## the second transition state in the aqueous cleavage of the Si-N bond of Si(CH3)(OH)2-NHSiH3 (a cluster model of SiCN) by H2F3⁻, 3 further explicit waters, etchant at 1 mol/L, associative path; at this point: Si-N breaks
ωB97M-V/SMD//B3LYP-D4 results
Si–N(leaving group) Wiberg bond index: 0.20
intrinsic atomic orbital (IAO) charge on the Si center: 1.84 e
leaving N atom charge (IAO): -0.98 e

## amorphous indium gallium zinc oxide with an atomic ratio of In:Ga:Zn = 3:2:1, 12 Zn atoms, quenched sample no. 4, free of defects
DFT (r2SCAN) results
remark: not checked against measurements; a learned potential made the glass
mean initial-state Zn 1s BE shift of the 7 atoms with 4 O nearest neighbors (vs. the overall Zn mean): 0.00 eV
mean initial-state Zn 1s BE shift of the 5 atoms with 5 O nearest neighbors (vs. the overall Zn mean): -0.01 eV

## 0.25 ML O(hcp)/Ru(0001)-(2×2), C atom (bonded to 3 C and Hf; one of 2 alike) of intact adsorbed Hf(MeCp)2Me(OMe), adsorbed at an areal density of 0.57/nm²
r2SCAN ΔSCF on r2SCAN+rVV10 geometries results
remark: not checked against measurements; at best metastable, as a reacted form is lower
core-level C 1s binding-energy shift (relative to C bonded to 3 C and Hf in gaseous Hf(MeCp)2Me(OMe), after adding the adsorbate-free surface's work function): -0.12 eV
initial-state part of the C 1s shift (relative to C bonded to 3 C and Hf in gaseous Hf(MeCp)2Me(OMe), after adding the adsorbate-free surface's work function): 1.51 eV
final-state (screening) part of the C 1s shift (relative to C bonded to 3 C and Hf in gaseous Hf(MeCp)2Me(OMe), after adding the adsorbate-free surface's work function): -1.63 eV

## CH3C(CH)NH2* dissociation to CH3C(C)NH2* + H* on the CoSi2(110) surface exposing both Co and Si
rev-vdW-DF2 results
r(C···H) of the scissile bond in the transition structure: 1.72 Å
abs(ν_imag) at the TS, rigid slab: 733 cm^-1
Bader charge on the adsorbate in the transition state (net): -0.82 e
ZPE correction to E_a,fwd: -0.20 eV

## ZrSiO4 (I41/amd), La on Zr's site next to a vacancy of O, charge -2, spin 1/2, about Cs symmetry, nucleus: O with 1 Si at 1.72 Å and 2 Zr at 2.08 to 2.21 Å, 4.37 Å from the atom with the most spin, mean of 2 alike
r2SCAN on HSE06 geometries results
remark: in a test radical the isotropic part was over 25% off the all-electron value
¹⁷O isotropic hyperfine coupling constant: -21.6 MHz
¹⁷O anisotropic hfi parameter (A∥ − a)/2: -1.74 MHz

## TiN (Fm-3m), open step along [11-2] on the Ti-ended (111) surface, unreconstructed, one layer high, from the vicinal (153) surface with terraces 4.5 Å wide, lowest-energy edge termination in PBEsol at midway chemical potentials, whose least coordinated atom is Ti with 3 neighbours, with 1 more N atom per period than the crystal and its terraces would have
LDA on rescaled PBEsol geometries results
remark: the same calculation in r2SCAN+rVV10 missed its lab check; the unreconstructed terrace may be unstable against steps
formation energy per step period at the center of the chemical potential range bounded by the pure elements: -864 meV
step energy per unit length at chemical potentials midway between the pure-element limits: -168.7 meV/Å
ledge energy per edge period in equilibrium with a pure titanium reservoir: 1314 meV
ledge energy per edge period in equilibrium with a pure nitrogen reservoir: -3042 meV

## a-InGaZnO4 terminated by OH at an areal density of 6.9 nm⁻², band of the symmetric Si-Cl stretch of Cl bonded to Si (mixed with the skeletal bend at Si bonded to two Cl, O and Si; Si-Si stretch of Si bonded to three Cl and Si; the 3rd highest in wavenumber of 3 such; one mode per cell) at the reacting site after the step O-H* + Si2Cl6 → O-Si(SiCl3)Cl2* + HCl (SiCl3 = trichlorosilyl), cell area 1.2 nm²
r2SCAN+rVV10 results
remark: such values missed their lab check in r2SCAN+rVV10; one small patch, and a learned potential made the glass; the product may have lower forms
harm. freq.: 366 cm^-1
harmonic wavenumber after deuteration (H → D): 366 cm^-1

## cadmium telluride, Al at an interstitial site (Al_i), each chemical potential set to the energy per atom of the pure element
hybrid DFT (HSE06) results
remark: a lower state may be missing; the guest may have taken a host atom's site; not checked against measurements
formation energy E_f of the defect with charge +1 for a Fermi level at the top of the valence band: 1.16 eV

## gas-phase protolysis Cu(hfac)(vtms) + HI → Cu(vtms)I + Hhfac, Hhfac: hexafluoroacetylacetone (enol), hfac: hexafluoroacetylacetonate, vtms: vinyltrimethylsilane, SiC5H12
PBE0-D3(BJ)//ωB97X-D3(BJ) results
remark: the same calculation in ωB97M-V missed its lab check on transition metals' reaction enthalpies
molar reaction enthalpy Δ_rH at T = 298 K: -16.6 kJ/mol

## zinc-blende GaP (F-43m), O on P's site next to Si on Ga's site, charge -1, spin 1/2, about C1 symmetry, nucleus: Si with 1 O at 1.60 Å and 3 P at 2.26 to 2.36 Å, part of the defect, 3.74 Å from the atom with the most spin
hybrid DFT (HSE06) results
remark: this charge is never the stable one; rough, as it's sensitive to the k-mesh; the isotropic part lacks core polarization
²⁹Si HFC A_xx (principal value of smallest magnitude): -3.91 MHz
median-magnitude eigenvalue of A(²⁹Si): -4.21 MHz
largest-magnitude principal value of the ²⁹Si hyperfine tensor: -4.65 MHz

## sapphire (alumina), Zr–Cl complex (Zr_Al–Cl_O), charge 0, spin 1, about C1 symmetry, nucleus: Cl with 3 Al at 2.11 to 2.26 Å and 1 Zr at 2.35 Å, part of the defect, 2.35 Å from the atom with the most spin
hybrid DFT (HSE06) results
remark: the ground state is unsure
eQV_zz/h for ³⁵Cl: 16.7 MHz
η: 0.82
site spin magnetisation (Voronoi-cell integration): 0.129 electrons
atomic s spin population ρ_s (PAW sphere): -0.001 electrons
site-projected net spin of p character (PAW sphere): -0.004 electrons
integrated d spin density inside the atomic PAW sphere: 0.053 electrons

## amorphous form of Ga2O3, O atom (bonded to 3 Ga; 3.00 Å from the defect) at an O vacancy (charge 0; the missing O was bonded to 3 Ga; nearest metals Ga at 1.4 Å, Ga at 1.7 Å, Ga at 2.3 Å, Ga at 3.3 Å and Ga at 3.4 Å)
LAK on r2SCAN geometries results
remark: such values missed their lab check; a learned potential made the glass; includes a lasting rearrangement of the glass
¹⁷O QCC (C_Q): 4.73 MHz

## amorphous In-Ga-Zn oxide (In:Ga:Zn = 1:1:4), Zn atom (bonded to 3 O and 1 H; to 4 O without the defect; 1.81 Å from the defect) (the lower in shift of 2 such) at an O vacancy holding one H (charge +1; as H on metal; the missing O was bonded to 1 In and 3 Zn; nearest metals Zn at 1.8 Å, Zn at 1.8 Å, Zn at 2.0 Å, In at 2.4 Å and Ga at 3.6 Å)
DFT (r2SCAN) results
remark: not checked against measurements; a learned potential made the glass; without the cell's charged background, about 0.2 eV higher per unit of positive charge; with the core hole its sign may differ
Zn 1s BE shift (initial state only) vs. mean Zn BE of the defect-free film: 0.78 eV
initial-state zinc 1s core-electron binding energy minus that of the same atom without the defect: 1.14 eV

## H-terminated Si(110) (one H per surface Si) after addition of 1.6 HCl per nm², recoil ejection of Cl from the surface, outermost Cl atom with 1 Cl-Si bond to the surface, recoil along the outward surface normal, 1.25 nm² cell, 0 K
DFT (r2SCAN) results
remark: Bader's method divides the host's own bonds unreliably
mean Bader charge ⟨q_Si⟩ of its bonding partners before the recoil: 1.86 e

## m-hafnium oxide, Ti–S complex (Ti_Hf–S_O), O site (4 × Hf, 2.14–2.25 Å), q = 0
DFT (r2SCAN) results
remark: such values missed their lab check, which had only other elements; the frozen core may make Hf's shifts 10 to 20% too large
initial-state Hf 4f core-level binding energy shift relative to the pristine crystal for an atom 3.0 Å from the defect center: -0.11 eV
initial-state Hf 4f core-level binding energy shift relative to the pristine crystal for an atom 3.2 Å from the defect center: -0.25 eV
initial-state Hf 4f core-level binding energy shift relative to the pristine crystal for an atom 3.4 Å from the defect center: -0.15 eV
initial-state Hf 4f core-level binding energy shift relative to the pristine crystal for an atom 3.6 Å from the defect center: 0.17 eV

## reaction Mo((CH3)3CN)2(N(CH3)2)* → Mo((CH3)3CN)(N(CH3)2)* + (CH3)3CN* on Mo/Si-terminated tetragonal MoSi2(110)
r2SCAN+rVV10//rev-vdW-DF2 results
remark: the same calculation in rev-vdW-DF2 missed its lab check; the saddle has no imaginary mode on a rigid slab
energy barrier for the surface reaction from the adsorbed initial state: 0.66 eV

## NO adsorbed on the Rh (100) facet
detailed balance with unit sticking on RPBE//rev-vdW-DF2 results
remark: the same calculation in rev-vdW-DF2 missed its lab check on binding energies
desorption rate constant at 200 °C, log10(k/s⁻¹): -5.8
desorption rate constant at 300 °C, log10(k/s⁻¹): -2.0
desorption rate constant at 400 °C, log10(k/s⁻¹): 0.7

## tetragonal ordered Mg0.5Zn0.5Se (P-4m2), substitutional Ag impurity at the Zn site (Ag_Zn), ordered alloy
r2SCAN+rVV10 with HSE06 band edges + a polaron self-interaction correction results
remark: less sure for a partly filled d or f shell; may be too deep; the host's gap may be too narrow; this method missed its lab check
charge-state transition level (0/−1) referenced to the VBM: 1.08 eV
charge-state transition level (0/−1) under the CBM: 1.86 eV

## SiMe4 adsorbed on bare GaN(10-10), not dissociated, surface concentration 1.01E14 cm-2
r2SCAN+rVV10 results
slab deformation energy: 0.03 eV
adsorbate distortion energy: 0.09 eV
interaction energy between the deformed adsorbate and the deformed surface: -0.90 eV
nonlocal dispersion contribution to the adsorption energy: -0.38 eV

## terbium-doped HfO2, monoclinic P21/c polymorph, 18.8% cation-site substitution, 4.69% of O sites vacant as compensation, fully relaxed, single Hf26Tb6O61 SQS
r2SCAN+rVV10 results
effective coordination number of Tb: 6.6
average bond length of Tb: 2.297 Å
effective coordination number of Hf: 6.4
average bond length of Hf: 2.117 Å
effective coordination number of O: 3.3
average bond length of O: 2.139 Å

## the reaction Ti(N(CH3)2)4(g) + 2 SiH4(g) → TiSi2(s) + 2 HN(CH3)2(g) + 2 CH3NCH2(g) + 4 H2(g)
ωB97M(2) with measured sublimation enthalpies and rev-vdW-DF2's formation energy of the solid results
remark: the same calculation in ωB97M-V missed its lab check
enthalpy of reaction at 298 K: 1.57 eV

## amorphous oxide of In and Ga in the atomic ratio 1:2, Ga atom (neighbours O at 1.81, 1.84, 1.86 and 1.90 Å; nearest metal Ga at 2.70 Å; 3.43 Å from the defect) at an O vacancy (charge +2; the missing O was bonded to 1 In and 2 Ga; nearest metals Ga at 2.1 Å, In at 2.1 Å, Ga at 2.2 Å, Ga at 2.6 Å and Ga at 3.4 Å)
DFT (r2SCAN) results
remark: not checked against measurements; a learned potential made the glass; without the cell's charged background, about 0.2 eV higher per unit of positive charge; with the core hole its sign may differ
Ga 1s BE shift (initial state only) vs. mean Ga BE of the defect-free film: 0.38 eV
initial-state gallium 1s core-electron binding energy minus that of the same atom without the defect: 0.35 eV

## first transition state in the aqueous cleavage of the Si-H bond of Si(OSiH3)2(SiH3)-H (a cluster model of silicon's native oxide) by HF with H3O⁺, 3 further explicit waters, etchant at 1 mol/L, its parts already together, associative path; at this point: Si-F forms and 2 H transfers
ωB97M-V/SMD//B3LYP-D4 results
Si–H(leaving group) Wiberg bond index: 0.86
intrinsic atomic orbital (IAO) charge on the Si center: 1.20 e
leaving H atom charge (IAO): -0.19 e
Wiberg bond index of the forming Si–F bond: 0.24

## amorphous indium gallium zinc oxide with an atomic ratio of In:Ga:Zn = 10:1:1, O atom (neighbours Ga at 1.89 Å (which has 4 O), In at 2.19 Å (5 O), In at 2.20 Å (5 O), In at 2.51 Å (6 O)), quenched sample no. 5, free of defects
DFT (r2SCAN) results
remark: not checked against measurements; a learned potential made the glass
O 1s BE shift (initial state only) vs. mean O BE of the defect-free film: 0.26 eV